First-principles data

With B2GP-PLYP-D3(BJ)//ωB97X-D3(BJ), we obtain for the gas-phase dissociative ionization e⁻ + i-C3F7 → C3F6⁺ + F + 2 e⁻ (parent molecule: heptafluoroisopropyl radical) (remark: not checked against measurements) a thermochemical threshold energy at 0 K of 13.19 eV.
Calculations on [VOCl(OH)(H2O)3]+ in water (six-coordinate, distorted octahedral, singlet spin state) with B3LYP-D4/C-PCM with no outer waters yield a bond length from V to Cl of 2.244 Å, a bond length from V to oxo of 1.562 Å, a bond length from V to hydroxide of 1.760 Å, a shortest bond length from V to water of 2.076 Å and a longest bond length from V to water of 2.287 Å.
Calculations on the gas-phase reaction BiH2(nPr) → BiH2 + nPr with CCSD(T)//PBE0-D3(BJ) (remark: not checked against measurements) yield a bond dissociation enthalpy at 298 K of 198.0 kJ/mol.
With r2SCAN+rVV10, we obtain for tetragonal (P42/nmc) HfO2 with Sn on 25% of the cation sites (stress-free, one quasi-random Hf24Sn8O64 cell) (remark: not checked against measurements; the tetragonal cell is distorted, and is tetragonal only on average) a mean optical permittivity of 4.61.
With r²SCAN, we obtain for ordered Zn-for-Si substitution (1 per 16 Si sites) in Si (silicon) (Fd-3m, no. 227) (neutral Si15Zn supercell, space group F-43m, (111)[11-2] shear, all other stress components relaxed) a true shear stress (at 1.4% shear strain) of 0.51 GPa, a true shear stress (at 3.5% shear strain) of 1.18 GPa, a true shear stress (at 7% shear strain) of 2.38 GPa, a true shear stress (at 10.5% shear strain) of 3.62 GPa, a true shear stress (at 14% shear strain) of 4.87 GPa and a true shear stress (at 17.5% shear strain) of 5.92 GPa.
With r²SCAN, we obtain for N at the As position neighboring an As monovacancy (N_As–V_As) in zincblende gallium arsenide (F-43m, no. 216) (charge -1, C1 symmetry, local vibrational mode: the 2nd highest of 3) a share of the mode's kinetic energy (on the defect's N) of 0.94, a share of the mode's kinetic energy (on a Ga 2.07 Å from the defect's N) of 0.02 and an angle of the motion from a ⟨110⟩ direction (for the defect's N) of 15 degrees.
With r²SCAN, we obtain for an O atom (bonded to 2 Ga and 1 Zn at 1.84 to 1.95 Å) in a-InGaZnO (In:Ga:Zn = 2:2:1) (defect-free quenched configuration #8) (remark: such values missed their lab check; a learned potential made the glass) a quadrupole coupling C_Q of ¹⁷O of 5.13 MHz and a field-gradient asymmetry η of 0.51.
With rev-vdW-DF2, we obtain for H atom adsorbed on Ru(10-15) at an O precoverage of 11.8 nm⁻² (1.35 nm² of surface per periodic cell) (remark: this method missed its lab check on clean surfaces; the search may have missed a lower arrangement of the layer) a formation energy (against H2(g)) of -0.13 eV and a change in adsorption energy from the clean surface (positive if weaker) of 0.52 eV.
Calculations on the gas-phase reaction YCp2H → YCp2 + H with PBE0-D3(BJ) yield a Y-H distance to the leaving ligand in the reactant of 2.005 Å, a total Wiberg-Mayer bond order to the leaving ligand of 0.77, a relaxed force constant of the bond that breaks of 112 N/m, a Bader charge on the leaving ligand in the reactant of -0.68 e and an electronic dissociation energy to unrelaxed fragments of 308 kJ/mol.
Calculations on the aqueous cleavage of the Si-O bond of Si(OH)F2-OSi(OH)3 (a cluster model of SiO2) by HF (3 further explicit waters, etchant at 1 mol/L, associative path) with PBE0-D3(BJ)/SMD//B3LYP-D4 (remark: this method missed its lab check) yield a Gibbs energy barrier at 25 °C (largest rise from the reactants or any minimum reached first) of 31.5 kJ/mol and a log10 of the Eyring rate per bond in s⁻¹ (25 °C, 1 mol/L of etchant) of 7.3.
Calculations on a Ga atom (bonded to 4 O; 2.48 Å from the defect) at an O vacancy (charge +2; the missing O was bonded to 3 In and 1 Ga; nearest metals In at 1.7 Å, Ga at 2.5 Å, In at 2.5 Å, In at 2.6 Å and Zn at 3.0 Å) in low-density amorphous InGaZnO4 (5.53 g/cm³) with r²SCAN (remark: not checked against measurements; a learned potential made the glass; includes a lasting rearrangement of the glass; without the cell's charged background, about 0.2 eV higher per unit of positive charge; with the core hole its sign may differ) yield an initial-state Ga 1s binding-energy shift (relative to its element's mean in the defect-free film) of -0.09 eV and an initial-state Ga 1s binding-energy shift (relative to the same atom without the defect) of 0.16 eV.
With LAK on r2SCAN geometries, we obtain for an In atom (with a share of the trapped electrons; neighbours O at 2.12, 2.12, 2.13 and 2.58 Å; nearest metal In at 2.73 Å; 4.97 Å from the defect) at interstitial H (charge -1; as a hydroxyl; nearest metals In at 2.7 Å, In at 2.8 Å, In at 2.9 Å, Ga at 2.9 Å and Ga at 2.9 Å) in amorphous In-Ga-Zn oxide (In:Ga:Zn = 2:1:1) (remark: such values missed their lab check, which had only other elements; a learned potential made the glass; metals trap two of the electrons, and in HSE06 such forms are almost never as stable as charge +1; includes a lasting rearrangement of the glass) a quadrupole coupling C_Q of ¹¹⁵In of -161 MHz and a field-gradient asymmetry η of 0.70.
With CCSD(T)//PBE0-D3(BJ), we obtain for the gas-phase reaction NiBr → Ni + Br (remark: a ground state's spin is unsure) a bond dissociation enthalpy at 298 K of 310.9 kJ/mol.
With PBEsol+SOC + Landauer transport, we obtain for C at the Σ3 (111)[1-10] symmetric tilt grain boundary in bcc W (interstitial, 1.44 solute atoms per nm²) (remark: the same calculation in r2SCAN missed its lab check on pure metals' clean boundaries; may not be converged) a specific resistance added to the clean boundary's of -0.080 fΩ m², a specific resistance of 1.37 fΩ m², a mean electron reflection probability of 51.9 % and a Landauer conductance per area of 0.3799 ×10¹⁵ S/m².
With ωB97M-V//r2SCAN+rVV10, we obtain for the reaction Si2H6 → SiH2(SiH3)* + H* (opening one of the surface's Si-Ge bonds) on H/Si0.5Ge0.5(100)-(2×1) (two H per dimer, one on each atom) (cell footprint 1.22 nm²) (remark: not checked against measurements; one random arrangement of the alloy) a reaction energy (from the separated reactants to the adsorbed products) of -0.48 eV.
With HSE, we obtain for V_O in amorphous In-Zn-O (In:Zn = 1:3 at. ratio) (average of 7 sites, O surrounded by 2 In + 2 Zn) (remark: a learned potential made the glass; not checked against measurements; the RPA puts such levels lower in energy; leaves out sites that trap nothing; some of its traps are shallow in r2SCAN, and may ionise in a larger cell) a transition level below conduction band (+2/0) of -0.19 eV and a transition level below conduction band (+2/0, with both charges kept at one site) of -0.12 eV.
Calculations on an acetylacetonate adlayer on the Al/Co-terminated CoAl(110) slab (0.91 nm² cell, acac: acetylacetonate) with r2SCAN+rVV10//rev-vdW-DF2 (remark: not checked against measurements; the slab's lower magnetic state isn't used) yield a mean formation energy per adsorbate (1.1 per nm², against CH4(g), H2O(g) and H2(g)) of 3.83 eV.
With PBEsol on HSE06+D3(BJ) geometries, we obtain for an O dangling bond (backed by two Hf) (charge -1; 1.2 Å into the amorphous HfO2 from the interface; nearest its centre are O at 0.0 Å, Hf at 1.9 Å and Hf at 2.0 Å) in a stack of 1L MoS2 covered by amorphous HfO2 (remark: atoms' shifts narrowly missed their lab check; one small model of the interface) an initial-state O 1s binding-energy shift caused by the defect (one atom 0.0 Å from the defect's centre) of -1.48 eV, an initial-state Hf 4f binding-energy shift caused by the defect (one atom 1.9 Å from the defect's centre) of -0.35 eV, an initial-state Hf 4f binding-energy shift caused by the defect (one atom 2.0 Å from the defect's centre) of -0.49 eV, an initial-state O 1s binding-energy shift caused by the defect (one atom 2.6 Å from the defect's centre) of -0.41 eV, an initial-state O 1s binding-energy shift caused by the defect (one atom 2.9 Å from the defect's centre) of -0.18 eV and an initial-state O 1s binding-energy shift caused by the defect (mean over 2 atoms 3.1 Å from the defect's centre) of -0.20 eV.
With transition-state theory on r2SCAN+rVV10, we obtain for the reaction Si-Si + H2O → Si-OH + H-Si of one molecule with one Si-Si bond in amorphous Si40C44H60 (SiC:H, [H] = 42 at.%) (for one 2.41 Å bond taken as typical, between an attacked Si with 3 C and 1 Si nearest neighbours and a leaving Si with 3 C and 1 Si at 100°, 104° and 118° to the bond) (remark: not checked against measurements; the glass is a bond-switching model; the highest of 2 saddles; no tunnelling or back reaction) a log10 of the prefactor in s⁻¹ (including the zero-point term, 900 °C) of 12.0.
Calculations on the transition state for the gas-phase ligand-exchange reaction Ga(CH3)3 + SiH2I2 → Ga(CH3)2I + SiH2ICH3 (on the S = 0 spin surface) with ωB97X-D3(BJ) yield a Si-C distance (forming bond) of 2.03 Å and a Si-C Mayer bond order (forming bond) of 0.86.
With HISS, we obtain for As at the O position (As_O) in monoclinic hafnium oxide (P2_1/c, no. 14) (O sublattice position coordinated by 3 Hf atoms, mean separation 2.08 Å, total spin magnetization 0 μB (charge state +3), 1 μB (charge state +2), metastable state of the +3 defect) (remark: it has rearranged away from the named sites; one charge is never the lowest (negative U); the host also self-traps holes; such values missed their lab check) an emission width at 0 K (hole capture at charge +2) of 0.41 eV.
Calculations on O on a lattice site (O_C) in cubic C (carbon) (Fd-3m, no. 227) (charge -1, spin 1/2, about Cs symmetry, nucleus: C with 4 C at 1.53 to 1.55 Å, 2.34 Å from the atom with the most spin) with HSE yield an isotropic ¹³C hyperfine coupling a of 21.1 MHz, an axial ¹³C hyperfine coupling b (A∥ = a + 2b) of 2.43 MHz, a net spin on the atom (in its Voronoi cell) of 0.020 electrons, a net s spin on the atom (in its PAW sphere) of 0.003 electrons and a net p spin on the atom (in its PAW sphere) of 0.010 electrons.
Calculations on the etch step *GaCl + *N + HF(g) + H2O(g) → *GaCl-F + *N-H + H2O(g) (HF splitting its H-F bond over GaCl and N, with H2O as the proton's relay) on GaN(0001), with three Cl for every four top Ga atoms (at a site where one N atom starts bonded to Ga at 1.93, Ga at 1.94, Ga at 1.95, Ga at 1.98 Å, 1.05 nm² cell) with ωB97M-V//r2SCAN+rVV10 (remark: not checked against measurements; a higher saddle may lie on the way; other bonds change too; the polar slab has an unscreened field; the saddle covers only a later part of the step) yield an activation barrier (from the adsorbed state) of 1.97 eV, a transition-state energy (relative to the separated reactants) of 0.69 eV and an overall barrier (largest rise from any state to a later one, desorption included) of 1.97 eV.
With PBEsol on HSE06 geometries, we obtain for the model's 10 Si atoms bonded to two O and two Si in the Si in a stack of SiO2 on Si(001) under 1.5% biaxial tension (remark: atoms' shifts narrowly missed their lab check; one small model of the interface; the frozen core made Si's shifts 12% too large in test molecules) a mean initial-state Si 2p binding-energy shift (relative to the mean line inside the Si) of 0.95 eV, a lowest initial-state Si 2p binding-energy shift (relative to the mean line inside the Si) of 0.60 eV and a highest initial-state Si 2p binding-energy shift (relative to the mean line inside the Si) of 1.23 eV.
With ωB97M-V//ωB97X-D3(BJ), we obtain for gaseous SiOClBr (name: bromochlorooxosilicon) a root-mean-square radius of the extra electron's orbital in the relaxed anion of 2.0 Å.
With LDA, we obtain for zincblende Ga0.75Sc0.25N with 2.08% B cation substitution (relaxed lattice parameters and positions (zero stress), one Ga35Sc12BN48 SQS, no configurational averaging) (remark: not checked against measurements) a lattice constant a of 4.525 Å.
With transition-state theory on r2SCAN+rVV10, we obtain for the reaction MoO2Cl2 → MoO2Cl* + Cl* at a full inhibitor layer of 3-hexyne (bound by hexyne → C6H9* + ½ H2; 2.8 per nm²), less one molecule per cell, on bare TiN(100) surface (1.78 nm² supercell, gas pressure 10 Pa) (remark: not checked against measurements; with estimated vibrations) a log10 of the reverse rate constant in s⁻¹ (400 °C) of 12.0.
With GGA-PBEsol, we obtain for F-for-N substitution in a monoclinic ZrO2(010) stack with TiN(001) electrodes on both sides and 5.5 extra O per nm² (interface 1, electrode-side interfacial plane, coordination 5 Ti, 9.2×10^13 cm^-2) (remark: one site in one model; not checked against measurements) a formation energy at the electrode's Fermi level (against F2 molecules and N2 molecules) of -2.29 eV.
With PBEsol on r2SCAN+rVV10 geometries, we obtain for B1 MgO with 4 substitutional Be on the Mg sublattice per 16-formula-unit supercell (one special quasirandom structure, (111) film biaxially strained by +2%, space group P1, pseudocubic a ≤ b ≤ c) (remark: not checked against measurements; for one orientation of the dopants) a mean Born effective charge of Be along a of 1.82 e, a mean Born effective charge of Be along b of 1.84 e, a mean Born effective charge of Be along c of 1.78 e, a mean Born effective charge of Mg along a of 1.99 e, a mean Born effective charge of Mg along b of 1.99 e and a mean Born effective charge of Mg along c of 1.99 e.
With RPBE//rev-vdW-DF2, we obtain for CH2NCH* → CHNCH* + H* on the Si-terminated CoSi2(111) surface (remark: not checked against measurements) a reaction energy (each species adsorbed separately) of 0.03 eV.
Calculations on the gas-phase EI fragmentation CF2=CH + e⁻ → [CF2C]⁺ + H + 2e⁻ (parent molecule: 2,2-difluorovinyl radical) with CCSD(T)//ωB97X-D3(BJ) (remark: not checked against measurements) yield a thermochemical threshold energy at 0 K of 15.12 eV.
With LAK on r2SCAN geometries, we obtain for an O atom (neighbours Zn at 2.02 Å (which has 4 O), Zn at 2.03 Å (4 O), In at 2.11 Å (3 O), In at 2.38 Å (6 O); 1.67 Å from the defect) at an O vacancy (charge +1; the missing O was bonded to 1 In and 3 Zn; nearest metals Zn at 1.9 Å, Zn at 2.4 Å, In at 2.4 Å, Zn at 2.5 Å and In at 3.3 Å) in amorphous In-Zn-O with In:Zn = 2:1 (remark: a learned potential made the glass; this form is never the stable one in HSE06) a net s spin on the atom (in its PAW sphere) of 0.007 electrons and a net p spin on the atom (in its PAW sphere) of 0.092 electrons.